* MgCd4ZnTe6 (No. 156), gallium at the cadmium position (Ga_Cd) (site 3 of 4), 1 in 12: HSE06 theoretical largest spacing between adjacent energy levels near the Fermi level 1.264 eV, theoretical energy gap between occupied and unoccupied states 0.000 eV
* IrCuAl2 (No. 67), tin at the aluminum position (Sn_Al) (12-fold site), 1 in 24: LDA electronic density of states near the Fermi level (within about 0.4 eV) 0.146 states/eV per atom
* Ir3PtGe4 (No. 6), antimony at the germanium position (Sb_Ge) (next to 4 Ir and 2 Pt), 1 in 16: r2SCAN substitution energy E_sub 0.3 eV
* Rh2Cu (No. 164), neutral vacant rhodium site (Va_Rh), 27-atom cell: HSE06 electronic density of states near the Fermi level (within about 0.4 eV) 0.744 states/eV per atom
* Ba3SrNb2O9 (No. 164), hafnium at the niobium position (Hf_Nb), 1 in 4: r2SCAN+D3(BJ)-ATM substitution energy E_sub 0.9 eV
* FeCo2Ni2 (R-3m), (10-11) surface, 4.2 Å film: r2SCAN surface energy σ 2.5 J m-2
* spinel ZnGa2O4, hafnium at the gallium position (Hf_Ga), 1 in 8: HSE06 theoretical largest spacing between adjacent energy levels near the Fermi level 3.865 eV, theoretical energy gap between occupied and unoccupied states 0.000 eV
* SnTaO3 (C2): PBEsol bulk modulus B_0 65 GPa
* ordered ScVGe0.5Si0.5 (No. 99), neutral vacant scandium site (Va_Sc) (9-fold site), 24-atom cell, from the pure elements: r2SCAN E_f 3.7 eV
* ZrSn3Se6Te2 (No. 1): rev-vdW-DF2 (remark: doubtful: the cell and its end members may not have kept one structure) mixing energy relative to Zr2Se3Te and Sn2Se3Te in the Cc structure 29.25 meV per atom
* Nb10Si6C (P-31m), neutral Nb vacancy (site 2 of 3), 34-atom cell, from the pure elements: r2SCAN+D3(BJ) E_f 2.1 eV
* Au2Al(010) (No. 36), 8.8 Å film: PBEsol surface energy σ 1.3 J m-2
* GdRu2B2(010) (No. 70), 4.4 Å film: HSE06 theoretical energy gap 0.0 eV
* Au2SnSb(11-20) (No. 166), 4.1 Å film: r2SCAN work function Φ 4.3 eV
* FeBi2F8 (C2/m), (100) surface, 9.3 Å film: WC largest on-site spin moment 3.501 μB
* CrInSe3 (Cmc21): MS-B86bl (remark: doubtful: it includes the strain energy of another functional's geometry) heat of formation -0.5 eV/atom